the aqueous [Ni(HO2)(H2O2)(O2)(H2O)3]/[Ni(HO2)3(H2O)3]⁻ redox couple (ligand, in any protonation state: peroxide) was studied in r²SCAN-D4/SMD//B3LYP-D4 with no outer waters and a literature proton hydration energy (remark: the same calculation in ωB97M-V/SMD missed its lab check; the method's mean absolute error on like measurements is 0.26 V; a ligand is largely a radical, so the oxidation state is only formal), where its standard potential E° vs. SHE equals 0.03 V.

the aqueous half-reaction [WOF5(OH)]²⁻ + H⁺ + e⁻ ⇌ [WOF5]²⁻ + H2O was studied in PBE0-D3(BJ)/SMD//B3LYP-D4 with no outer waters (remark: the same calculation in ωB97M-V/SMD missed its lab check; the method's mean absolute error on like measurements is 0.38 V), where its standard potential E° vs. SHE equals 0.36 V.

Within r²SCAN-D4/SMD//B3LYP-D4 with no outer waters and a literature proton hydration energy, the single-electron reduction of the [VOF(OH)(H2O)3]⁺ cation to its neutral form in water (remark: the same calculation in ωB97M-V/SMD missed its lab check; the method's mean absolute error on like measurements is 0.26 V) is found to have a standard potential E° vs. SHE of 0.44 V.

the half-reaction [GeF(OH)3(H2O)](aq) + 2 e⁻ ⇌ [GeOF(OH)]²⁻(aq) + 2 H2O was studied in ωB97M-V/SMD//B3LYP-D4 with no outer waters and a literature proton hydration energy (remark: this method missed its lab check; the method's mean absolute error on like measurements is 0.49 V), where its standard potential E° vs. SHE equals -1.03 V.